DFT results

BaO6PbSnTi [F-43m, No. 216] / MS2 (remark: doubtful: the cell and its end members may not have kept one structure) / formation energy referenced to the Fm-3m phases of Ba2TiSnO6 and Pb2TiSnO6: 0.956 meV per atom